When ordered In₀.₂₅Ga₀.₅Al₀.₂₅Sb (No. 8) (+1.5% uniaxial strain along [100], other dimensions held) is calculated with MACE-MPA-0 (machine-learned potential), the E(ε) − E(0) is 1.939 meV atom⁻¹ and the uniaxial tensile stress (negative in compression) is 1.307 GPa. When cooperite (PtS) (+3.6% shear strain between [110] and [001]) is calculated with DFT-r2SCAN (remark: without LO-TO splitting), the top zone-centre optical mode is 471 cm-1. We ran DFT-PBE on NbFePb₂O₆ (No. 225) (spins alternating (111) planes) and found that its net spin moment is 0.00 Bohr magnetons per atom. When cubic double perovskite WMnSr₂O₆ is calculated with AM05 (remark: doubtful: it includes the strain energy of another functional's geometry), the formation energy from the elements is -2.52 eV per atom.